Calculated properties

Ti2ZnN MAX phase, +3.38% shear strain between [0001] and [11-20]; PBEsol; density of states within about 0.2 eV of the Fermi level 0.543 states/eV per atom; energy relative to the unstrained cell 4.029 meV/atom; shear stress 2.916 GPa
γ-CuTi-type TiAg, +1.6% uniaxial strain along [110]; rev-vdW-DF2; density of states within about 0.2 eV of the Fermi level 0.505 states/eV per atom
InHfZr4N4 (space group Cm); PBEsol; density of states within about 0.2 eV of the Fermi level 0.550 states/eV per atom
cubic VIr (space group #221); LDA; density of states within about 0.2 eV of the Fermi level 2.075 states/eV per atom; mean Fermi velocity 2.816 10⁵ m/s; spin polarisation near the Fermi level 12.47 %; largest spin moment on one atom 0.688 μB
tetragonal LaPt2Zn2 (space group #139); LAK; density of states within about 0.2 eV of the Fermi level 0.417 states/eV per atom
tetragonal LaTa2Si2C (space group #123); r²SCAN+rVV10; density of states within about 0.2 eV of the Fermi level 0.523 states/eV per atom
tetragonal Pb3Ge2Sn (space group #119); AM05; density of states within about 0.2 eV of the Fermi level 0.258 states/eV per atom
rhombohedral Co4Al3Si (space group #146), +5.4% shear strain between [1-100] and [0001]; PBEsol; density of states within about 0.2 eV of the Fermi level 0.822 states/eV per atom; energy relative to the unstrained cell 9.819 meV/atom; shear stress 5.052 GPa
Sc2Ir3PdSi4 (space group P-4m2), on the lattice of La2Ir3PdSi4; PBEsol+U; density of states within about 0.2 eV of the Fermi level 0.556 states/eV per atom
orthorhombic CsRb3Pb2Sb4 (space group #38); TASK (remark: doubtful); density of states within about 0.2 eV of the Fermi level 0.775 states/eV per atom
cubic ZrPdAuIn (space group #216), +2% biaxial strain in the (111) plane, other dimensions held; PBEsol; density of states within about 0.2 eV of the Fermi level 0.456 states/eV per atom; mean Fermi velocity 5.643 10⁵ m/s; energy relative to the unstrained cell 13.93 meV/atom; mean in-plane stress, positive in tension 6.199 GPa
tetragonal MnPtRh2 (space group #123), at 2.5 GPa; HSE06; density of states within about 0.2 eV of the Fermi level 0.615 states/eV per atom; spin polarisation near the Fermi level -5.93 %; largest spin moment on one atom 4.311 μB
delafossite SmCuO2; r2SCAN; density of states within about 0.2 eV of the Fermi level 1.225 states/eV per atom; mean Fermi velocity 0.463 10⁵ m/s; spin polarisation near the Fermi level 100 %; largest spin moment on one atom 4.917 μB
rhombohedral Cr2Ir2C (space group #166); PBEsol; density of states within about 0.2 eV of the Fermi level 0.766 states/eV per atom
monoclinic PdGeSe4 (space group #10); r²SCAN-L; density of states within about 0.2 eV of the Fermi level 0.148 states/eV per atom
tetragonal La4SnSe3 (space group #139), -2.25% uniaxial strain along [110]; r2SCAN; density of states within about 0.2 eV of the Fermi level 0.426 states/eV per atom; energy relative to the unstrained cell 3.641 meV/atom; uniaxial stress, positive in tension -1.646 GPa